Within DFT (PBEsol), the (001) surface of anatase-type SnO2 in I41/amd (20.8 Å film) is found to have a calculated band gap of 0.00 eV. In experiments on bulk SnO2 (tetragonal), the band gap is 3.6 eV (bulk value).

tetragonal ZrTaC2 in P4/mmm, No. 123 was studied in PW91, where its calculated band gap equals 0.00 eV.

Within PBE0, tetragonal Hf2SnSiO8 in I-4m2, No. 119 is found to have a calculated band gap of 6.06 eV.

Sn2SSe in Pmn21 was studied in DFT-LDA, where its calculated band gap equals 0.62 eV.